Computed values

MgCaAsI (No. 166) | r²SCAN+rVV10 shifted to the HSE06 gap | n_⊥c (λ = 589 nm) 2.55 | index of refraction for c-polarized light (589 nm) 2.52
yttrium selenide Y2Se3 (No. 12) | r²SCAN+rVV10 shifted to the HSE06 gap | principal refractive index at 589 nm (axis inclined 9° to c) 2.73 | index of refraction along b at a wavelength of 589 nm 2.76 | refractive index at 589 nm for light polarized almost perpendicular to the bc plane 2.77
Sr4Zr3O10 (Pbca) | r²SCAN shifted to the HSE06 gap | refractive index for 589 nm light polarised parallel to the a-axis 1.99 | index of refraction along b at a wavelength of 589 nm 1.97 | index of refraction for c-polarized light (589 nm) 1.99
Ba4YSbO8 (Cmmm) | r²SCAN shifted to the HSE06 gap | refractive index for 589 nm light polarised parallel to the a-axis 1.93 | index of refraction along b at a wavelength of 589 nm 1.97 | index of refraction for c-polarized light (589 nm) 1.93
lithium terbium holmium selenide Li3TbHo2Se6 (No. 12) | r²SCAN shifted to the HSE06 gap | refractive index n for 589 nm light polarised normal to (001) 2.54 | refractive index for 589 nm light polarised parallel to the a-axis 2.69 | index of refraction along b at a wavelength of 589 nm 2.69
SnCl4·3H2O (No. 14) | r²SCAN+rVV10 shifted to the HSE06 gap | principal refractive index at 589 nm (axis inclined 21° to c) 1.69 | index of refraction along b at a wavelength of 589 nm 1.71 | refractive index at 589 nm for light polarized at 21° to a 1.74
PbRb2P2O7 (No. 15) | r²SCAN shifted to the HSE06 gap | n (λ = 589 nm, E nearly ⊥ ab) 1.70 | refractive index at 589 nm for light polarized at 5° to a 1.71 | index of refraction along b at a wavelength of 589 nm 1.72
copper scandium selenide CuScSe2 (No. 10) | r²SCAN shifted to the HSE06 gap | index of refraction along b at a wavelength of 589 nm 3.93 | principal refractive index at 589 nm (axis inclined 34° to c) 4.06 | refractive index at 589 nm for light polarized at 33° to a 4.22
La2SiCl2 (No. 164) | r²SCAN+rVV10 shifted to the HSE06 gap | n_⊥c (λ = 589 nm) 2.08 | index of refraction for c-polarized light (589 nm) 3.51
magnesium zinc manganese oxide Mg14ZnMnO16 (No. 123) | r²SCAN+U shifted to the HSE06 gap | n_⊥c (λ = 589 nm) 1.75 | index of refraction for c-polarized light (589 nm) 1.76
ReH2Cl6 (C2/c) | r²SCAN+rVV10 shifted to the HSE06 gap | refractive index at 589 nm for light polarized at 23° to a 1.91 | refractive index for 589 nm light polarised at an angle of 10° to the b-axis 1.97 | principal refractive index at 589 nm (axis inclined 18° to c) 2.06
CaLaNpO6 (P-31c) | r²SCAN shifted to the HSE06 gap with spin–orbit coupling | n_⊥c (λ = 589 nm) 2.16 | index of refraction for c-polarized light (589 nm) 2.07
NbK5O4Cl2 (No. 38) | r²SCAN shifted to the HSE06 gap | refractive index for 589 nm light polarised parallel to the a-axis 1.65 | index of refraction along b at a wavelength of 589 nm 1.64 | index of refraction for c-polarized light (589 nm) 1.66
K4As2O5 (No. 8) | r²SCAN shifted to the HSE06 gap | refractive index at 589 nm for light polarized at 26° to a 1.69 | index of refraction along b at a wavelength of 589 nm 1.75 | principal refractive index at 589 nm (axis inclined 35° to c) 1.77
K4HgBi2 intermetallic (No. 166) | r²SCAN shifted to the HSE06 gap with spin–orbit coupling | n_⊥c (λ = 589 nm) 2.45 | index of refraction for c-polarized light (589 nm) 4.17
CaMgSn intermetallic (No. 129) | r²SCAN shifted to the HSE06 gap | n_⊥c (λ = 589 nm) 5.16 | index of refraction for c-polarized light (589 nm) 6.57
C9H3N3 (C2/c) | r²SCAN+rVV10 shifted to the HSE06 gap | principal refractive index at 589 nm (axis inclined 30° to c) 1.48 | index of refraction along b at a wavelength of 589 nm 2.10 | refractive index at 589 nm for light polarized at 58° to a 2.12
TcIBr3 (No. 9) | r²SCAN+rVV10 shifted to the HSE06 gap | refractive index for 589 nm light polarised at an angle of 46° to the b-axis 3.30 | refractive index for 589 nm light polarised at an angle of 47° to the b-axis 3.37 | refractive index at 589 nm for light polarized at 26° to a 3.57
RaMnP2O8 (No. 12) | r²SCAN+U shifted to the HSE06 gap | refractive index at 589 nm for light polarized at 38° to a 1.91 | refractive index for 589 nm light polarised at an angle of 45° to the b-axis 1.97 | refractive index n for 589 nm light polarised in a different direction, also at 45° to [010] 1.97
CsErCdSe3 (Cmcm) | r²SCAN+rVV10 shifted to the HSE06 gap | refractive index for 589 nm light polarised parallel to the a-axis 2.48 | index of refraction along b at a wavelength of 589 nm 2.35 | index of refraction for c-polarized light (589 nm) 2.52
C11H12O3 (No. 4) | r²SCAN+rVV10 shifted to the HSE06 gap | principal refractive index at 589 nm (axis inclined 21° to c) 1.61 | index of refraction along b at a wavelength of 589 nm 1.65 | refractive index at 589 nm for light polarized at 18° to a 1.69
Li2Ge2O5 (No. 37) | r²SCAN shifted to the HSE06 gap | refractive index for 589 nm light polarised parallel to the a-axis 1.64 | index of refraction along b at a wavelength of 589 nm 1.65 | index of refraction for c-polarized light (589 nm) 1.65
francium barium tantalum sulfide FrBaTaS4 (No. 11) | r²SCAN+rVV10 shifted to the HSE06 gap | principal refractive index at 589 nm (axis inclined 32° to c) 2.20 | index of refraction along b at a wavelength of 589 nm 2.24 | refractive index at 589 nm for light polarized at 12° to a 2.28
Cu2MgSiSe2S2 (Fmm2) | r²SCAN shifted to the HSE06 gap | refractive index for 589 nm light polarised parallel to the a-axis 2.59 | index of refraction along b at a wavelength of 589 nm 2.67 | index of refraction for c-polarized light (589 nm) 2.73